Simulation summary

NiAs-type aluminum monophosphide [P6_3/mmc], (10-12) surface by r²SCAN -> surface energy σ 0.77 J/m²
YCu2 [Imma], (0 1 0) surface by r²SCAN -> surface energy σ 1.35 J/m²
PrRhIn4 [Cmcm], (112) surface by r²SCAN+rVV10 (remark: perhaps lowered by a distortion) -> surface energy σ 1.13 J/m²
Ti3Nb2C4 [C2/m], (1 0 1) surface by r²SCAN -> surface energy σ 2.18 J/m²
CaLaZn10 [P6/mmm], (11-23) surface by r²SCAN -> surface energy σ 1.13 J/m²
CuAl2-type Ta2Ni, (1 1 2) surface, no spin by r²SCAN -> surface energy σ 2.91 J/m²
CsCd4P3 [P4/mmm], (1 0 3) surface by r²SCAN+rVV10 -> surface energy σ 0.47 J/m²
Cr3AlB4 [Pmmm], (1 1 0) surface by r²SCAN -> surface energy σ 2.50 J/m²
antiperovskite Er3TlC, (2 1 0) surface by PBEsol -> surface energy σ 1.64 J/m²
RbInTe2 [I4/mcm], (1 1 0) surface by r²SCAN+rVV10 (remark: may be polar) -> surface energy σ 0.76 J/m²
Li2CoO2F [P-3m1], (10-12) surface, no spin by r²SCAN+U -> surface energy σ 1.48 J/m²
Sc2PdIn8 [P4/mmm], (1 1 2) surface by r²SCAN -> surface energy σ 0.70 J/m²
DyFe2B2 [I4/mmm], (103) surface by r²SCAN -> surface energy σ 2.02 J/m²
Ni3InSn2 [P6/mmm], (0001) surface, no spin by r²SCAN -> surface energy σ 1.20 J/m²
hexagonal tantalum heminitride [P-31m], (11-21) surface by r²SCAN -> surface energy σ 2.44 J/m²
orthorhombic germanium(II) selenide, (2 0 1) surface by r²SCAN+rVV10 -> surface energy σ 0.34 J/m²
antiperovskite Y3AlC, (2 1 0) surface by r²SCAN -> surface energy σ 1.51 J/m²
Ga4TiO8 [C2/m], (2 0 -1) surface by r²SCAN -> surface energy σ 0.85 J/m²
ordered HgSe0.5S0.5 [P-4m2], (1 1 0) surface by r²SCAN -> surface energy σ 0.15 J/m²
B2 LuMg, (2 1 0) surface by r²SCAN -> surface energy σ 1.18 J/m²
CaBeGe [P-6m2], (11-22) surface by r²SCAN -> surface energy σ 1.09 J/m²
K2CuP [Cmcm], (100) surface by r²SCAN -> surface energy σ 0.30 J/m²
Sr2OsTaO6 [C2/m], (2 0 -1) surface by r²SCAN -> surface energy σ 1.49 J/m²
Bi3O2S3 [I4/mmm], (0 0 1) surface by r²SCAN -> surface energy σ 0.16 J/m²
Na4IrO5 [I4], (1 1 0) surface by r²SCAN -> surface energy σ 0.56 J/m²
tetragonal iron hemiboride [I4/mcm], (3 3 2) surface by r²SCAN -> surface energy σ 2.83 J/m²
Zn3Al2S6 [R3], (11-23) surface by r²SCAN+rVV10 -> surface energy σ 0.76 J/m²
In3Se4 [Fd-3m], (210) surface by r²SCAN+rVV10 -> surface energy σ 0.37 J/m²
RbLiZnS2 [I-4m2], (105) surface by r²SCAN+rVV10 -> surface energy σ 0.53 J/m²
Er2PtAu [Pmc2_1], (0 1 1) surface by r²SCAN -> surface energy σ 1.28 J/m²
CdAlBiTe [R3m], (01-15) surface by r²SCAN+rVV10 (remark: may be polar) -> surface energy σ 0.57 J/m²
CuMn2Te4 [Fd-3m], (2 1 0) surface by r²SCAN -> surface energy σ 0.42 J/m²